Computed values

Crystal & Space group & Case & Functional & Longest distance from Mo to its first shell of neighbours [Å] & Mean transverse strain [%] \\
\hline
W$_{2}$MoVS$_{8}$ & Pmm2, No. 25 & -2% uniaxial strain along [001] & PBE+D3(BJ) & 2.388 & 0.359 \\